Within scalar-relativistic Hartree-Fock, an isolated neutral V–Pd atom pair (lowest electronic state found, relative to the separate atoms) (remark: not checked against measurements) is found to have an interaction energy at a separation of 0.25 Å of 10814.6 eV, an interaction energy at a separation of 0.3 Å of 7060.3 eV, an interaction energy at a separation of 0.35 Å of 4736.1 eV, an interaction energy at a separation of 0.4 Å of 3310.4 eV, an interaction energy at a separation of 0.45 Å of 2380.8 eV and an interaction energy at a separation of 0.5 Å of 1756.4 eV.